{"formula": "CaY2BeO5", "sg": "Pna21, No. 33", "xc": "r2SCAN", "theoretical band gap [eV]": 4.68}
{"formula": "LiGdTe2", "sg": "R-3m, No. 166", "xc": "r2SCAN+rVV10", "density [g/cm³]": 6.03, "energy above competing phases [meV/atom]": -31, "cohesive energy [eV/atom]": 4.23}
{"formula": "Ca3Mo2O7", "sg": "Cc, No. 9", "xc": "r2SCAN+U", "free energy of adsorbed OH [eV]": -0.87, "overpotential of oxygen evolution [V]": 1.89, "free energy of the step from OH to O [eV]": -0.05, "distance from 1.6 eV of the free energy of the step from OH to O [eV]": 1.65}
{"formula": "PbCl2-type BaF2", "xc": "HSE06", "theoretical band gap [eV]": 9.14, "experimental value": "BaF2 (Fm-3m): band gap = 10.6 eV"}